- perovskite KNiF3 (Pm-3m), neutral K vacancy, 40-atom cell: r2SCAN mean outward displacement of first-shell atoms from the defect site 0.065 Å, largest atomic shift in the host crystal 0.065 Å
- In2S3 (Cmc21), isolated sheet, 2 layers: LDA conduction band minimum below the vacuum level 5.30 eV